According to PBEsol ΔSCF on HSE06 geometries, an O atom (bonded to 1 H at 0.97 Å, 1 Zn at 2.15 Å and 2 In at 2.30 to 2.40 Å; bonded to the added H; 6.9 Å into the amorphous InGaZnO4 from the other interface) at an O vacancy with added 2 H (charge +2; 6.8 Å into the amorphous InGaZnO4 from the interface) in a stack of bilayer of a-Al2O3 on top of a-InGaZnO4 (remark: atoms' shifts narrowly missed their lab check; one small model of the interface; includes a wider rearrangement of the stack; atoms move off their sites) has a core-level O 1s binding-energy shift (relative to the mean line inside the amorphous InGaZnO4 without the defect) of 1.71 eV, an initial-state part of the O 1s shift (relative to the mean line inside the amorphous InGaZnO4 without the defect) of 1.18 eV and a final-state (screening) part of the O 1s shift (relative to the mean line inside the amorphous InGaZnO4 without the defect) of 0.53 eV.

At the LAK ΔSCF on r²SCAN geometries level, an O atom (neighbours Ga at 1.83 Å (which has 4 O), Ga at 1.89 Å (4 O), Zn at 1.93 Å (4 O)) in non-crystalline Ga-Zn oxide of metal composition Ga:Zn = 1:2 (defect-free, quenched sample 3) (remark: not checked against measurements; a learned potential made the glass) shows a core-level O 1s binding-energy shift (relative to its element's mean in the defect-free film) of -0.08 eV.

At the RPBE ΔSCF on r²SCAN+rVV10 geometries level, an O atom (bonded to C and Si, and to Ru of the surface; one of 2 alike) of intact adsorbed Si(nPr)(OMe)3 on bare (0001)-oriented ruthenium surface (coverage 0.63 per nm²) (remark: not checked against measurements) shows a core-level O 1s binding-energy shift (relative to O bonded to C and Si in gaseous Si(nPr)(OMe)3, after adding the adsorbate-free surface's work function) of 0.03 eV.

At the LAK ΔSCF on r²SCAN geometries level, an O atom (neighbours Ga at 1.89 Å (which has 5 O), Ga at 1.90 Å (4 O), Ga at 1.99 Å (5 O), Ga at 2.10 Å (4 O); 3.97 Å from the defect) at an O vacancy holding one H (charge -1; as H on metal; the missing O was bonded to 3 Ga; nearest metals Ga at 1.6 Å, Ga at 1.9 Å, Ga at 2.1 Å, Ga at 3.2 Å and Ga at 3.4 Å) in Ga2O3 (amorphous) (remark: not checked against measurements; a learned potential made the glass; metals trap two of the electrons; without the cell's charged background, about 0.2 eV higher per unit of positive charge) shows a core-level O 1s binding-energy shift (relative to its element's mean in the defect-free film) of 0.66 eV.